Computed values

Neutral Li in an interstitial position in B1 CeN (32-site supercell) was studied in OFR2, where its density of states N(E) averaged over approximately EF ± 0.4 eV equals 1.252 states/eV per atom.
C1 Hf4 N4 Nb1 in R3m was studied in TM, where its density of states N(E) averaged over approximately EF ± 0.4 eV equals 0.325 states/eV per atom.
Within rev-vdW-DF2, the Sc-Ti-Pd compound ScTiPd6 in P4/mmm (remark: doubtful) is found to have a density of states N(E) averaged over approximately EF ± 0.4 eV of 0.589 states/eV per atom.
Hf replacing Nb in A15 Nb3Rh (1 out of 24) was studied in DFT-r2SCAN, where its density of states N(E) averaged over approximately EF ± 0.4 eV equals 0.783 states/eV per atom.
Within DFT-r2SCAN, I replacing Se in In3Se (indium selenide) in R-3m (1 out of 7) is found to have a density of states N(E) averaged over approximately EF ± 0.4 eV of 0.376 states/eV per atom.
Within DFT-PBEsol, Se replacing O (next to 2 Cu) in Sr2CuO3 (strontium copper oxide) in Immm (1 out of 15) is found to have a density of states N(E) averaged over approximately EF ± 0.4 eV of 0.134 states/eV per atom.
Zr replacing Ti (13-fold site) in Ti-Mn-Cu compound Ti4MnCu in P4/mmm (1 out of 16) was studied in DFT-HSE06, where its density of states N(E) averaged over approximately EF ± 0.4 eV equals 0.727 states/eV per atom.
Within AM05, Cr3Si-type Mo3Si is found to have a density of states N(E) averaged over approximately EF ± 0.4 eV of 0.493 states/eV per atom.
Within HSEsol, Sn substituting for In in La6In2NO in Fm-3m (1 in 8) (remark: doubtful) is found to have a density of states N(E) averaged over approximately EF ± 0.4 eV of 0.397 states/eV per atom.
A neutral vacant Ti site in Ti-Al compound TiAl5 in Cmmm (36-site supercell) was studied in DFT (LDA), where its density of states N(E) averaged over approximately EF ± 0.4 eV equals 0.510 states/eV per atom.
Within DFT (LDA), the Co-Pt-Pd compound Co5Pt3Pd2 in P4/mmm is found to have a density of states N(E) averaged over approximately EF ± 0.4 eV of 1.315 states/eV per atom, a spin polarization near EF of -59.30 % and a largest local spin magnetic moment μ_spin of 1.837 Bohr magnetons.
AlFeNi2C (aluminum iron nickel carbide) in P4/mmm was studied in DFT-PBEsol, where its density of states N(E) averaged over approximately EF ± 0.4 eV equals 0.542 states/eV per atom, its spin polarization near EF equals 11.73 %, its arithmetic mean of the Voigt and Reuss shear moduli equals 96.82 GPa, its aggregate Young's modulus Y (VRH) equals 252.8 GPa, its C11 equals 428.8 GPa and its C12 equals 132.7 GPa.